DFT results

crystal	space group	method	C11 [GPa]	C12 [GPa]	C13 [GPa]	C22 [GPa]	C23 [GPa]	C33 [GPa]
AlAu₃In	P2₁/m	r2SCAN	153	84.0	78.4	110	62.6	130